## orthorhombic CaGd₂Se₄ (Pnma, orthorhombic)
PBE+U results
net magnetization: 0.00 μB per atom